Computed values

Q: What does r²SCAN+SOC give for Cr replacing Mg (CrMg) in AlB2-type magnesium diboride (1-in-8 replacement)?
A: The electronic DOS in a window of about ±0.4 eV centered on the Fermi energy is 0.200 states/eV per atom, the net magnetic moment of the simulation cell (spin only) is 2.829 μ_B, the largest local magnetic moment (spin contribution) is 2.707 μ_B and the largest absolute orbital contribution to an atom's magnetic moment is 0.010 μ_B.

Q: What does DFT-r2SCAN give for the Au3Cu (0001) surface (P63/mmc) (slab thickness = 11.7 Å)?
A: The E_vac − E_F is 5.19 eV.

Q: What does r²SCAN+D3(BJ) give for the Ca3Mg4 (0001) surface (P63/m) (slab thickness = 8.2 Å)?
A: The E_vac − E_F is 3.29 eV.

Q: What does DFT-PBEsol give for Zr2Pt2AlBi (I-42d)?
A: The G_H is 60.27 GPa, the E_Hill is 157.6 GPa, the C11 is 207.0 GPa, the C12 is 103.3 GPa and the C13 is 100.8 GPa.

Task: estimate the r²SCAN+D3(BJ) result for a neutral missing S atom (VS) (site 4 of 6) in TaW2S6 (Cm) (supercell size: 27 atoms, reference: pure elements).
Answer: E_f 3.54 eV

Task: estimate the DFT (LDA) result for HfZr3SiC2 (Cmcm) (remark: doubtful: it includes the strain energy of another functional's geometry).
Answer: E_f -0.87 eV atom⁻¹

Task: estimate the r²SCAN+rVV10 result for the LiMgPtSb (110) surface (F-43m) (slab thickness = 9.1 Å) (remark: doubtful: it includes the strain energy of another functional's geometry).
Answer: E_surf 0.65 J m-2

Q: What does HSE06+D3 give for PNF2 (Cmc21)?
A: The calculated widest gap in the density of states around E_F is 7.489 eV and the calculated E_LUMO − E_HOMO is 7.489 eV.

Q: What does SG4 give for Ni replacing Pd (NiPd) (next to 3 Ir and 9 Pd) in Ir2Pd3 (R-3m) (1-in-21 replacement)?
A: The electronic DOS in a window of about ±0.4 eV centered on the Fermi energy is 1.305 states/eV per atom.

Task: estimate the r²SCAN+D3(BJ) result for the (010) face of scandium dioxide (ScO2) (C2/m) (slab thickness = 5.0 Å).
Answer: ionization energy 4.54 eV

Task: estimate the DFT-r2SCAN result for the thortveitite-type calcium pyroarsenate (110) surface (slab thickness = 11.1 Å) (remark: doubtful: the cells may differ in a second way, such as a distortion that only some of them made, so their differences needn't come from the stated change).
Answer: E_surf 0.58 J m-2

Task: estimate the DFT-r2SCAN result for neutral antisite Si on the Zr sublattice (SiZr) in ZrRu2Si2 (I4/mmm) (25-atom host supercell).
Answer: average outward movement of the atoms coordinating the defect site -0.005 Å and maximum atomic displacement in the host lattice 0.217 Å